Computed values

compound; case; functional; closest beryllium–silicon distance, charge state -1 [Å]; off-centre displacement of the Be atom at charge -1 [Å]; closest beryllium–silicon distance, charge state -2 [Å]; off-centre displacement of the Be atom at charge -2 [Å]
zinc-blende Ge0.5Si0.5; beryllium dopant on a germanium site (Be_Ge); hybrid DFT (HSE06); 2.20; 0.04; 2.19; 0.06